DFT results

Compound  System  Method  Remark  ¹⁷O quadrupole coupling constant (C_Q) [MHz]
melt-quenched amorphous InGaZnO4 (quench rate 3 K/ps)  O atom (bonded to 1 In, 1 Ga and 2 Zn; 3.17 Å from the defect) at interstitial H (charge -1; as a hydroxyl; nearest metals Ga at 2.4 Å, Zn at 2.5 Å, Ga at 2.5 Å, Zn at 2.7 Å and Zn at 2.8 Å)  LAK on r2SCAN geometries  such values missed their lab check; a learned potential made the glass; it may ionize in a larger cell; metals trap two of the electrons, and in HSE06 such forms are almost never as stable as charge +1; includes a lasting rearrangement of the glass  1.83